Task: estimate the RPBE//rev-vdW-DF2 result for the reaction HCHO* → HCO* + H* on Mo(110) precovered with 1.7 C6H6 per nm² (1.75 nm² cell).
Answer: forward barrier Ea,fwd, referenced to the adsorbed reactant 0.39 eV and reverse activation energy relative to the separately adsorbed products 0.81 eV

Task: estimate the optB88-vdW//rev-vdW-DF2 result for the reaction Ru(chd)(CO)3* → Ru(chd)(CO)2* + CO* on Ru(10-15) precovered with 5.9 CO per nm² (1.69 nm² cell, chd: 1,3-cyclohexadiene) (remark: the same calculation in rev-vdW-DF2 missed its lab check on clean surfaces' barriers).
Answer: forward barrier Ea,fwd, referenced to the adsorbed reactant 0.15 eV

Q: What does RPBE//rev-vdW-DF2 give for the conversion of surface-bound H2O2 to surface-bound OOH and one H adatom on Rh(111) with acac preadsorbed at an areal density of 1.9 nm⁻² (1.57 nm² cell, acac: acetylacetonate) (remark: an adsorbed state may be short-lived; only an estimate, as no saddle converged; a reactant or product has no intact minimum; further bonds break past the saddle)?
A: The forward barrier Ea,fwd, referenced to the adsorbed reactant is 0.82 eV.

Q: What does RPBE//rev-vdW-DF2 give for CCCH2CH2CH(O)CO* → CCCH2CH2CHO* + CO* on Ir(100)?
A: The forward barrier Ea,fwd, referenced to the adsorbed reactant is 0.53 eV.